## a-SiO₂ (4.1 OH/nm²), N atom (in C10H31N5Ta; bonded to 2 C and Ta; one of 4 alike) of reacted Ta(NMe2)5 (turned into C10H31N5Ta (with H from the slab, on O)), adsorbate coverage of 0.69 per nm²
PBEsol ΔSCF on r²SCAN+rVV10 geometries results
remark: its lab check passed, but had no case like this; one small patch, and a learned potential made the glass; the surface is metastable, as it has a lower form; other products may be lower
N 1s core-level binding energy (CLBE, from the surface's pre-adsorption vacuum level, aligned to one measured peak): 402.90 eV